With r²SCAN+rVV10 with HSE06 band edges, we obtain for In(101) on a MgPSe₃(0001) substrate (remark: this method failed a lab check: a barrier's change between two metals on one substrate) a Schottky barrier Φn of 0.398 eV and a Schottky barrier Φp of 2.60 eV.
Calculations on an Al₀.₈Sc₀.₂O₀.₉₁N₀.₃₉/GaN gate stack with r²SCAN with hybrid band edges (remark: a learned potential made the glass; this method failed a lab check: barrier for electrons) yield a conduction band discontinuity (Al₀.₈Sc₀.₂O₀.₉₁N₀.₃₉ relative to GaN) of 1.61 eV.
Calculations on the monolayer PtSe₂/AuIn₂(111) interface with r²SCAN+rVV10 with HSE06 band edges (remark: this method failed a lab check: a barrier's change between two contacts, against spectra) yield a Schottky barrier Φn of 0.788 eV and a Schottky barrier Φp of 0.953 eV.
Calculations on Ni(100) on a Ba₂OTe(001) substrate with r²SCAN+rVV10 with HSE06 band edges (remark: this method failed a lab check: a barrier's change between two metals on one substrate) yield a Schottky barrier Φn of -0.192 eV and a Schottky barrier Φp of 2.61 eV.
With r²SCAN with HSE06 band edges, we obtain for the ZnSe(001)/NiSi interface (remark: this method failed a lab check: a barrier's change between two contacts on one III–V crystal; this method failed a lab check: a barrier's change between two nitrides or other such compounds on Si or Ge) a Schottky barrier Φn of 0.678 eV and a Schottky barrier Φp of 1.61 eV.
With r²SCAN+rVV10 with HSE06 band edges, we obtain for PrB₆(111) on a trigonal GeO₂(101̄0) substrate (remark: this method failed a lab check: a barrier's change between two metals on one substrate; 4f levels left out) a Schottky barrier Φn of 1.03 eV and a Schottky barrier Φp of 4.40 eV.
With r²SCAN+rVV10 with HSE06 band edges, we obtain for Pnma PtGe(101) on P21/c ZnAs2(100) (remark: this method failed a lab check: a barrier's change between two metals on one substrate) a Schottky barrier Φn of 0.513 eV and a Schottky barrier Φp of 0.367 eV.
Calculations on Mg(0001) on a BaF₂(111) substrate with r²SCAN+rVV10 with HSE06 band edges (remark: this method failed a lab check: a barrier's change between two metals on one substrate) yield a Schottky barrier Φn of 1.85 eV and a Schottky barrier Φp of 6.99 eV.